Calculated properties

With RPBE on r2SCAN geometries, we obtain for the recoil ejection of F from the surface of H-terminated Si(110) (initially one H per surface Si) with 9.6 H atoms per nm² replaced by F (kick along the outward normal to the F atom, which has 1 F-Si bond to the surface and lies 0.05 Å below the highest atom, 1.25 nm² cell at 0 K) (remark: the same calculation in r2SCAN missed its lab check on differences between elements' cohesive energies) an energy to remove a neutral F atom to infinity without relaxation of 5.40 eV.